Computed values

[HSE06//r2SCAN+rVV10] (010)-oriented β-Ga2O3 with a hydroxylated surface (5.8 terminal and 5.8 bridging OH/nm² before exchange) on which chlorine has displaced 11.6 OH/nm², reaction OH(surface) + 1/2 Cl2(g) → Cl(surface) + 1/2 O2(g) + 1/2 H2(g), cell area 1.37 nm² (remark: not checked against measurements; a rebuilt layer, which a real surface needn't reach): mean reaction energy (from zero up to this coverage) = 1.61 eV
[r2SCAN ΔSCF on r2SCAN+rVV10 geometries] β-Si3N4(0001) surface with 6.0 NH2 and 6.0 NH groups per nm², C atom (in C4H11NSi; bonded to 2 H, N and C) of the adsorbed product of the step N-SiH2(NEt2)* + H → N-SiH2(NEtCHMe)* + H2 (earlier: SiH2(NEt2)2 binds at N-H and loses NEt2 as HNEt2), adsorption density 0.67 nm⁻² (remark: not checked against measurements; the product may have lower forms): core-level C 1s binding-energy shift (relative to C bonded to 2 H, N and C in gaseous SiH2(NEt2)2) = -1.13 eV, initial-state part of the C 1s shift (relative to C bonded to 2 H, N and C in gaseous SiH2(NEt2)2) = -0.23 eV, final-state (screening) part of the C 1s shift (relative to C bonded to 2 H, N and C in gaseous SiH2(NEt2)2) = -0.90 eV
[CCSD(T)//ωB97X-D3(BJ)] gas-phase dissociative ionization e⁻ + MoMeF5 → MoF5 + CH3⁺ + 2 e⁻ (remark: not checked against measurements; some of this molecule's thresholds have a large triples correction): thermochemical threshold energy at 0 K = 10.90 eV
[scalar-relativistic CCSD(T)] P + Zn system (two neutral atoms in free space), lowest state identified, atoms colliding head-on, vs. initial relative kinetic energy (remark: not checked against measurements): distance of closest approach (at 1 eV) = 1.878 Å, distance of closest approach (at 3 eV) = 1.689 Å, distance of closest approach (at 10 eV) = 1.439 Å, distance of closest approach (at 30 eV) = 1.179 Å, distance of closest approach (at 100 eV) = 0.899 Å, distance of closest approach (at 300 eV) = 0.690 Å
[LAK on r2SCAN geometries] reduced-density amorphous InGaZnO4 (ρ = 5.53 g cm⁻³), O atom (bonded to 1 Ga and 2 Zn; 3.27 Å from the defect) at an O vacancy (charge 0; the missing O was bonded to 1 Ga and 2 Zn; nearest metals Zn at 1.7 Å, Ga at 1.9 Å, Zn at 2.5 Å, Zn at 3.3 Å and Ga at 3.8 Å) (remark: such values missed their lab check; a learned potential made the glass; it may ionize in a larger cell): quadrupole coupling C_Q of ¹⁷O = 4.75 MHz
[PBEsol] tetragonal (P42/nmc) HfO2 with Si on 6.25% of the cation sites and uncompensated vacancies on 3.12% of the O sites, stress-free, one quasi-random Hf30Si2O62 cell (remark: not checked against measurements; the tetragonal cell is distorted, and is tetragonal only on average; the cell is held, and may deform if free): mean optical permittivity = 5.49
[rev-vdW-DF2//r2SCAN+rVV10] NH2/NH3-terminated AlN(0001) (3:1, one ligand on every top Al) after HF adsorption at 8.0 nm⁻², removal of one surface atom as NH3(g), cell area 1.00 nm² (remark: not checked against measurements; an upper bound; the polar slab has an unscreened field): removal energy (at the easiest site found, with any ligands taken from the surface) = 0.50 eV
[r2SCAN on HSE06 geometries] diamond cubic Si (Fd-3m), C on Si's site next to Pt on Si's site, charge -1, spin 1/2, about Cs symmetry: net spin on all the C atoms = 0.02 electrons, net spin on all the Pt atoms = 0.22 electrons, net spin on all the Si atoms = 0.76 electrons
[RPBE//rev-vdW-DF2] reaction Ni(tmeda)Cl2* + SiCl3* → Ni(tmeda)Cl* + SiCl4* on Ni/Si-terminated NiSi(111), tmeda: tetramethylethylenediamine (remark: the path may rise further; only an estimate, as no saddle converged): activation barrier from the separately adsorbed reactants = 0.85 eV
[HSE06 + Boltzmann transport with a constant mean free path] Au3In (Pmmn), r2SCAN structure, axes a < c < b (remark: not checked against measurements): transverse orbital magnetoresistance Δρ/ρ (averaged over three axes, with field times mean free path at 100 T nm) = 3.0 %, transverse orbital magnetoresistance Δρ/ρ (averaged over three axes, with field times mean free path at 1000 T nm) = 51 %, longitudinal orbital magnetoresistance Δρ/ρ (averaged over three axes, with field times mean free path at 100 T nm) = 1.4 %, longitudinal orbital magnetoresistance Δρ/ρ (averaged over three axes, with field times mean free path at 1000 T nm) = 22 %
[DLPNO-CCSD(T)/CBS//B3LYP-D4 plus ωB97M-V/SMD solvation] Ge-H cleavage by OH⁻(aq) in GeH3-H, 3 additional explicit H₂O, etchant at 1 mol L⁻¹, associative reaction path (remark: this method missed its lab check; rough, as its top isn't a saddle; ωB97M-V's barriers for Ge and SiGe are far above those from measured etch rates): Gibbs energy barrier at 25 °C (largest rise from the reactants or any minimum reached first) = 128.8 kJ/mol, log10 of the Eyring rate per bond in s⁻¹ (25 °C, 1 mol/L of etchant) = -9.8
[ωB97M-V//ωB97X-D3(BJ)] Br⁻ production by DEA to gas-phase CrBr3 with CrBr2 as the neutral fragment (remark: not checked against measurements): thermochemical threshold energy at 0 K = -1.17 eV